First-principles data

Mg3Sb2As2P2 [#35] was studied in r2SCAN meta-GGA, where its electronic density of states near the Fermi level (within about 0.4 eV) equals 0.240 states/eV per atom.